We ran r2SCAN+rVV10 on RbCuS (Pnma, #62) and found that its splitting of the top two valence bands is 0.00 eV.
We ran r2SCAN+rVV10 on Ag3VSe4 (Pmn21) and found that its splitting of the top two valence bands is 0.52 eV.